We ran r2SCAN on orthorhombic Ag2Ca2Si (Immm) and found that its bandwidth of hyperbolic dispersion is 0.00 eV and its absorptive part ε2 of the interband dielectric function averaged from 800 to 2500 nm is 23. When trigonal AlGe2YZn (P3m1) is calculated with r2SCAN, the bandwidth of hyperbolic dispersion is 0.07 eV and the absorptive part ε2 of the interband dielectric function averaged from 800 to 2500 nm is 12. We ran r2SCAN on MgZn4Ga2 (P-1) and found that its bandwidth of hyperbolic dispersion is 0.00 eV and its absorptive part ε2 of the interband dielectric function averaged from 800 to 2500 nm is 69. We ran r2SCAN on hexagonal Ca2Ge3Zn6 (P-62m) and found that its bandwidth of hyperbolic dispersion is 0.11 eV and its absorptive part ε2 of the interband dielectric function averaged from 800 to 2500 nm is 16. When tetragonal IrPd4Y5 (P4/mmm) is calculated with r2SCAN, the bandwidth of hyperbolic dispersion is 0.00 eV and the absorptive part ε2 of the interband dielectric function averaged from 800 to 2500 nm is 13. When Ca2Pd4GeAs3 (P-4m2) is calculated with r2SCAN, the bandwidth of hyperbolic dispersion is 0.00 eV and the absorptive part ε2 of the interband dielectric function averaged from 800 to 2500 nm is 34. When orthorhombic O6Pt3Y (Cmmm) is calculated with r2SCAN, the bandwidth of hyperbolic dispersion is 0.42 eV and the absorptive part ε2 of the interband dielectric function averaged from 800 to 2500 nm is 2.7. When tetragonal BaGa2In6 (P4/mmm) is calculated with r2SCAN, the bandwidth of hyperbolic dispersion is 0.00 eV and the absorptive part ε2 of the interband dielectric function averaged from 800 to 2500 nm is 70. We ran r2SCAN on monoclinic BaGa7 (C2/m) and found that its bandwidth of hyperbolic dispersion is 0.00 eV and its absorptive part ε2 of the interband dielectric function averaged from 800 to 2500 nm is 56. We ran r2SCAN on Mg3GaAl (Immm) and found that its bandwidth of hyperbolic dispersion is 0.00 eV and its absorptive part ε2 of the interband dielectric function averaged from 800 to 2500 nm is 62. When monoclinic Ag3Ga4 (C2/m) is calculated with r2SCAN, the bandwidth of hyperbolic dispersion is 0.00 eV and the absorptive part ε2 of the interband dielectric function averaged from 800 to 2500 nm is 70. When orthorhombic Rb (Fddd) is calculated with r2SCAN, the bandwidth of hyperbolic dispersion is 0.00 eV and the absorptive part ε2 of the interband dielectric function averaged from 800 to 2500 nm is 0.35. When rhombohedral Ag7Mg2Sr3 (R-3m) is calculated with r2SCAN, the bandwidth of hyperbolic dispersion is 0.00 eV and the absorptive part ε2 of the interband dielectric function averaged from 800 to 2500 nm is 49. We ran r2SCAN+rVV10 on tetragonal RuSb2Sr (P4/nmm) and found that its bandwidth of hyperbolic dispersion is 0.43 eV and its absorptive part ε2 of the interband dielectric function averaged from 800 to 2500 nm is 17. We ran r2SCAN on orthorhombic Ba3In8Pd3 (Immm) and found that its bandwidth of hyperbolic dispersion is 0.00 eV and its absorptive part ε2 of the interband dielectric function averaged from 800 to 2500 nm is 33. When monoclinic Ca2Cu2Zn (C2/c) is calculated with r2SCAN, the bandwidth of hyperbolic dispersion is 0.00 eV and the absorptive part ε2 of the interband dielectric function averaged from 800 to 2500 nm is 47.